{"compound": "LaTe2S", "space_group": "Cmcm", "method": "r²SCAN+rVV10", "zz component of the La electric-field-gradient tensor in its principal axis system [×10²¹ V/m²]": -3.54, "electric field gradient asymmetry η at the lanthanum nucleus": 0.05, "La quadrupolar coupling constant CQ (absolute value) [MHz]": 17.6, "highest pure quadrupole resonance frequency of lanthanum [MHz]": 3.77, "zz component of the S electric-field-gradient tensor in its principal axis system [×10²¹ V/m²]": -3.50, "electric field gradient asymmetry η at the sulfur nucleus": 0.02}